First-principles data

compound  space group  functional  remark  bulk modulus K [GPa]
CsCl-type HgLi  -  r²SCAN  -  36
LiMnS2  R-3m  MACE-MPA-0 (machine-learned potential)  not the ground state  40